Simulation summary

compound  space group  theory  band center of the strongest IR absorption [1/cm]  intensity of the strongest IR band [km/mol]  sum of IR intensities [km/mol]  highest polar LO phonon frequency [1/cm]
PbSnP<sub>2</sub>O<sub>8</sub>  #14  r²SCAN  1019  1538  9841  1198
C4H4CuN4O6  Pmna  r²SCAN+rVV10 and HSE06  1497  1809  4981  3215